First-principles data

Mo((CH3)3CN)2(N(CH3)2)2 adsorbed on Si-terminated tetragonal MoSi2(112) precovered with 19.4 Mo per nm², supercell area of 1.65 nm² | rev-vdW-DF2 (remark: an adsorbed state may be short-lived) | longest C-N bond length within the adsorbate 1.51 Å | C-H bond length within the adsorbate 1.15 Å